Calculations on Cl⁻ production by DEA to gas-phase MoClBr with MoBr as the neutral fragment with CCSD(T)//ωB97X-D3(BJ) (remark: not checked against measurements) yield a 0 K thermochemical threshold energy of 0.36 eV. Calculations on the formation of SiF3(OP(O)(OH)2) and Si(OH)4 from H3PO4 and Si(OH)3(OSiF3) in water (non-ionized species at 1 mol·L⁻¹ in pure water, solvent not modeled explicitly) with ωB97M-V/SMD//B3LYP-D4 (remark: checked against only a few measurements) yield a ΔG at 25 °C of 23.7 kJ mol⁻¹ and a change in electronic energy on reaction of 24.8 kJ mol⁻¹. Calculations on a surface N atom (bonded to 2 H and Si, and to Ir of the adsorbate; 0.3 Å above the adsorbate-free surface's top heavy atom) beside the adsorbed product of the step N-H* + Ir(acac)3 → N-Ir(acac)2* + Hacac on β-Si3N4(0001) (6.0 NH2/nm², 6.0 NH/nm²) (surface concentration Γ = 0.67 nm⁻²) with r2SCAN ΔSCF on r2SCAN+rVV10 geometries (remark: its lab check passed, but had no case like this; the product may have lower forms) yield a N 1s binding energy (referenced to the vacuum level of the adsorbate-free surface, calibrated to one measured line) of 403.42 eV, a N 1s CLS relative to the substrate component of 3.00 eV, an initial-state term of ΔEB(N 1s) relative to the substrate line of 2.55 eV and a N 1s final-state shift vs. the substrate line of 0.45 eV. With DD-RSH-CAM, we obtain for barium replacing indium in indium gallium zinc oxide (ZnInGaO4) [R3m] (remark: a lower state may be missing; the host's gap may be too wide; this method missed its lab check) a (1-/0) defect level above the top of the valence band of 1.61 eV and a (1-/0) defect level below the bottom of the conduction band of 2.86 eV. With B3LYP-D4/C-PCM, we obtain for the aqueous cleavage of the Ga-As bond of Ga(OH)2(H2O)-AsH2 (a cluster model of GaAs) by OH⁻ (1 further explicit water, etchant at 1 mol/L, hydrolysis) (remark: this method missed its lab check; the metal has fewer neighbors than in many solids, so may react far more easily than its film; the metal may hold too few waters; with so few waters the separated reactants lie too high, so the etchant seems too reactive; ωB97M-V's barriers on metals are below measured ones) a free energy rise between the two structures that determine the ωB97M-V barrier (25 °C) of 113.3 kJ mol⁻¹. Calculations on the gas-phase dissociative ionization e⁻ + AsHPh → AsH + Ph⁺ + 2 e⁻ with ωB97M-V//ωB97X-D3(BJ) (remark: not checked against measurements) yield a 0 K thermochemical threshold energy of 11.18 eV. Calculations on the gas-phase reaction Zn(triaz)2 → Zn(triaz) + triaz (triaz: 1,3-diisopropyltriazenido) with ωB97M(2)//PBE0-D3(BJ) (remark: not checked against measurements) yield a bond dissociation energy at 298 K (as an enthalpy) of 371.7 kJ mol⁻¹. With rev-vdW-DF2, we obtain for the reaction Mo(PhEt)2(g) + 22/3 (CH3)2NNH2(g) → Mo(s) + 22/3 CH3NCH2(g) + 22/3 HCN(g) + 26/3 CH4(g) (PhEt: ethylbenzene) (remark: this method missed its lab check, putting depositions too far uphill) a ΔEel for the reaction of 5.11 eV, a reaction free energy ΔG(T = 200 °C, pi = 1 bar for each gas) of -8.25 eV, a reaction free energy ΔG(T = 300 °C, pi = 1 bar for each gas) of -10.67 eV and a reaction free energy ΔG(T = 400 °C, pi = 1 bar for each gas) of -13.07 eV.